Calculated properties

| formula | case | method | remark | result |
|---|---|---|---|---|
| indium zinc oxide (amorphous, 1 In per 2 Zn) | O atom (bonded to 4 In; 3.83 Å from the defect) at an O vacancy with one H 2.9 Å away (charge -1; as H on metal; the missing O was bonded to 1 In and 3 Zn; the metals nearest to the vacant site are Zn at 1.5 Å, Zn at 1.6 Å, Zn at 1.9 Å, In at 2.7 Å and In at 2.9 Å) | DFT (r2SCAN) | not checked against measurements; a learned potential made the glass; metals trap two of the electrons, and in HSE06 such forms are almost never as stable as charge +1; without the cell's charged background, about 0.2 eV higher per unit of positive charge; with the core hole its sign may differ | initial-state contribution to the O 1s binding energy shift from the average over O atoms in the defect-free film 0.04 eV; initial-state chemical shift of the O 1s XPS binding energy from the same atom's defect-free value -0.06 eV |
| hydroxylated cubic bixbyite In2O3(111) (3.4 bridging OH/nm²) | surface In atom (bonded to 5 O, and to N of the adsorbate; 1.1 Å below the adsorbate-free surface's top heavy atom; one of 2 alike) beside the adsorbed product of the step O-H* + Sn(NMe2)4 → O-Sn(NMe2)3* + HNMe2, surface coverage 0.56 nm⁻² | PBEsol ΔSCF on r2SCAN+rVV10 geometries | its lab check passed, but had no case like this; the product may have lower forms | EB(In 3d5/2) − EB(substrate In 3d5/2) -0.09 eV |
| Mo(CO)6 adsorbed on the I-precovered (4.8 nm⁻²), Si-terminated (112) surface of tetragonal MoSi2 | surface cell area 1.65 nm² | r2SCAN+rVV10//rev-vdW-DF2 | the same calculation in rev-vdW-DF2 missed its lab check on clean surfaces; an adsorbed state may be short-lived; it binds differently on the clean surface | shift in adsorption energy vs. the clean surface (positive if weaker) 0.05 eV |
| gas-phase ligand exchange via proton transfer AlH(CH3)2 + (CH3)2NNH2 → Al(CH3N(CH3)NH)(CH3)2 + H2 | - | ωB97X-D3(BJ) | - | ΔrS(298 K, 1 bar) -58.5 J/(mol K); ZPE correction to ΔH_rxn -16.3 kJ mol⁻¹ |